free-standing rutile (P42/mnm) TiO2(001) slab with 10 cation layers, +2% in-plane biaxial strain, unpassivated
functional: PBEsol on r2SCAN+rVV10 geometries
remark: not checked against measurements; these methods wrongly put other TiO2 phases below rutile
energy relative to the bulk rutile (P42/mnm) phase without strain: 376.0 meV per cation
energy of the equally strained crystal that it was cut from relative to the bulk rutile (P42/mnm) phase without strain: 22.6 meV per cation